First-principles data

Within DFT (LDA), Sc5SbBi4 (#71) is found to have an electronic density of states near the Fermi level (within about 0.4 eV) of 0.229 states/eV per atom. A Cu-for-Pd substitution (Cu_Pd) in Pd2P (#225) (1 in 16) was studied in DFT-PBEsol, where its electronic density of states near the Fermi level (within about 0.4 eV) equals 0.621 states/eV per atom. Within DFT-PBEsol, an Al-for-Sn substitution (Al_Sn) in HgSnBi2 (#225) (1 in 8) is found to have an electronic density of states near the Fermi level (within about 0.4 eV) of 0.605 states/eV per atom. A Pt-for-Co substitution (Pt_Co) (6-fold site) in YCo4Al (#187) (1 in 24) was studied in r²SCAN+rVV10, where its electronic density of states near the Fermi level (within about 0.4 eV) equals 0.762 states/eV per atom, its spin polarization around the Fermi energy equals -49.63 %, its total magnetic moment per cell equals 32.02 Bohr magnetons and its maximum local spin moment equals 1.815 Bohr magnetons. Within DFT (LDA), a neutral missing Ru atom (v_Ru) (site 2 of 2) in LaBiRu2O6 (#146) (30-atom cell) (remark: doubtful: the average over energy may be far from the value at the Fermi level itself, and can even change the other way) is found to have an electronic density of states near the Fermi level (within about 0.4 eV) of 0.713 states/eV per atom. A neutral missing Pt atom (v_Pt) (7-fold site) in Ca3Pt7Zn2 (#12) (36-atom cell) was studied in r²SCAN+SOC, where its electronic density of states near the Fermi level (within about 0.4 eV) equals 0.467 states/eV per atom. A Ge-for-Se substitution (Ge_Se) (next to 2 Ti and 1 Zr) in ZrTiSe4 (#10) (1 in 16) was studied in DFT (LDA), where its electronic density of states near the Fermi level (within about 0.4 eV) equals 0.421 states/eV per atom. Within DFT-HSE06, Mg substituting for Ag (next to 10 Ag and 2 Pd) in Pd2Ag7 (P-31m) (1 in 21) (remark: doubtful) is found to have an electronic density of states near the Fermi level (within about 0.4 eV) of 0.307 states/eV per atom. MgAgCu (#129) was studied in DFT-HSE06, where its electronic density of states near the Fermi level (within about 0.4 eV) equals 0.241 states/eV per atom. Within DFT-PBEsol, a neutral missing Hf atom (v_Hf) (site 3 of 3) in Hf6NbC7 (#166) (42-atom cell) is found to have an electronic density of states near the Fermi level (within about 0.4 eV) of 0.326 states/eV per atom. Within DFT-PBEsol, Ag substituting for Nb (5-fold site) in gamma-Nb4N3 (I4/mmm) (1 in 20) is found to have an electronic density of states near the Fermi level (within about 0.4 eV) of 0.414 states/eV per atom. A Bi-for-Si substitution (Bi_Si) (site 2 of 2) in MoSi7C8 (#119) (1 in 14) was studied in DFT-PBEsol (remark: doubtful), where its electronic density of states near the Fermi level (within about 0.4 eV) equals 0.246 states/eV per atom, its spin polarization around the Fermi energy equals 0.77 %, its total magnetic moment per cell equals 0.121 Bohr magnetons and its maximum local spin moment equals 0.736 Bohr magnetons.